Simulation summary

TASK predicts that trigonal RbGeO₆I (P312, no. 149) has a computed max. energy gap near EF of 4.058 eV and a computed energy gap between occupied and unoccupied states of 4.058 eV.
HISS gives the (001) surface plane of monoclinic LaAl₃O₆ (lanthanum aluminum oxide) (C2/c, no. 15) (thickness t = 5.4 Å) (remark: doubtful: it includes the strain energy of another functional's geometry) a surface energy γ of 1.31 J/m^2.
r²SCAN gives orthorhombic La₂Ir₃AgSb₄ (lanthanum iridium silver antimonide) (C222, no. 21) a lattice parameter along the a axis of 6.561 Å, a unit cell dimension b of 6.574 Å and a unit-cell parameter c of 10.46 Å.
GGA-PBEsol predicts that a film, in (001) orientation, of Mo-Ni compound MoNi₂ (approx. thickness 11 Å, Pt instead of the outermost Ni) has a mean NN distance of 2.548 Å, a thickness between the outermost atoms of 9.335 Å and a first-neighbor distance from a substitutional site to the film's host atoms of 2.724 Å.
optB88-vdW gives As substituting for Si in BaCuAlSi2 (I-4m2) (1 in 10) an energy of substitution of -0.46 eV.
r²SCAN predicts that the (010) surface plane of monoclinic TiRuO₃ (titanium ruthenium oxide) (P2₁/m, no. 11) (thickness t = 11.0 Å) has an ionisation energy of 4.27 eV.
HISS predicts that a film, in (100) orientation, of Hf-Zr-Mo compound HfZrMo (approx. thickness 8 Å, Nb instead of the outermost Zr) has a work function of 3.41 eV.
HSEsol predicts that a neutral Sn vacancy (V(Sn)) in tetragonal AgCuHgSnTe₄ (I4̄, no. 82) (periodic cell with 32 atoms) has a largest local magnetic moment (spin contribution) of 0.225 Bohr magnetons.